First-principles data

Al₂B₃P₄As (R3m, no. 160) by r2SCAN meta-GGA → formation energy per atom -0.28 eV per atom
RuFeNi₄ intermetallic (Pmmm, no. 47) by SevenNet-0 (machine-learned potential) → formation energy per atom 0.08 eV per atom
MgAgCd₂Te₄ (magnesium silver cadmium telluride) (Ama2, no. 40) by vdW-DF-cx (remark: doubtful: it includes the strain energy of another functional's geometry) → formation energy per atom -0.30 eV per atom
HfZr₂Pt₄Bi₄ intermetallic (I4̄2m, no. 121) by HSE06 hybrid DFT → formation energy per atom -0.86 eV per atom
TaNb₂WSe₈ (tantalum niobium tungsten selenide) (P6̄m2, no. 187) by HSE06 hybrid DFT (remark: doubtful: it includes the strain energy of another functional's geometry) → formation energy per atom -0.87 eV per atom
SrVMnP2 (I-4m2) by r2SCAN meta-GGA (remark: doubtful) → formation energy per atom -1.01 eV per atom
AgLiIn₂Te₄ (silver lithium indium telluride) (Aem2, no. 39) by PET-OMat-S+D3(BJ) (machine-learned potential) → formation energy per atom -0.37 eV per atom
K₃VTe₄ (potassium vanadium telluride) (I4̄3m, no. 217) by PET-OMAD-S (machine-learned potential) → formation energy per atom -0.66 eV per atom
Zr₅Ta intermetallic (P6̄2m, no. 189) by WC (remark: doubtful: it includes the strain energy of another functional's geometry) → formation energy per atom 0.10 eV per atom
Ba₂PtNi₃ intermetallic (R3̄m, no. 166) by DFT (PBEsol) → formation energy per atom -0.17 eV per atom
NbMoCo intermetallic (Cm, no. 8), Cm ordered phase by HSE06 hybrid DFT (remark: doubtful: it includes the strain energy of another functional's geometry) → formation energy per atom 0.43 eV per atom
Ru₂NiGe₂ (ruthenium nickel germanide) (I4mm, no. 107) by DFT-LDA (remark: doubtful: it includes the strain energy of another functional's geometry) → formation energy per atom -0.10 eV per atom
InBN₂ (P3m1, no. 156) by r2SCAN meta-GGA → formation energy per atom 0.07 eV per atom
Ba₂AuS₂Br (R3̄m, no. 166) by HSE06 hybrid DFT → formation energy per atom -1.76 eV per atom
Ta₇V intermetallic (R3̄m, no. 166) by SevenNet-l3i5 (machine-learned potential) → formation energy per atom 0.04 eV per atom
KLiZnO₂ (potassium lithium zinc oxide) (C2/m, no. 12) by MACE-MPA-0 (machine-learned potential) → formation energy per atom -1.64 eV per atom